With optB86b-vdW on r²SCAN geometries, we obtain for Sn solute in NiSi (space group Pnma, No. 62) (chemical potentials bounded by the elemental phases or spontaneous vacancy formation, competing compounds not considered) (remark: the same calculation in r2SCAN missed its lab check; this route is in doubt) an equilibrium activation energy Q for diffusion via Si vacancies in the Ni-rich limit, measured from its lowest-energy site of 1.93 eV and an activation energy for Si-vacancy-mediated diffusion at equilibrium under Si-rich conditions, referenced to the most stable site of 2.91 eV.

Calculations on Ag solute in TiSi2 (space group Fddd, No. 70) (chemical potentials bounded by the elemental phases or spontaneous vacancy formation, competing compounds not considered) with r²SCAN (remark: this method missed its lab check) yield an equilibrium activation energy Q for diffusion via Si vacancies in the Ti-rich limit, measured from its lowest-energy site of 2.07 eV and an activation energy for Si-vacancy-mediated diffusion at equilibrium under Si-rich conditions, referenced to the most stable site of 3.12 eV.

With optB86b-vdW on r²SCAN geometries, we obtain for Al solute in MoSi2 (space group I4/mmm, No. 139) (chemical potentials bounded by the elemental phases or spontaneous vacancy formation, competing compounds not considered) (remark: the same calculation in r2SCAN missed its lab check; may not be converged with the cell's size; this route is in doubt) an equilibrium activation energy Q for diffusion via Si vacancies in the Mo-rich limit, measured from its lowest-energy site of 2.24 eV and an activation energy for Si-vacancy-mediated diffusion at equilibrium under Si-rich conditions, referenced to the most stable site of 2.93 eV.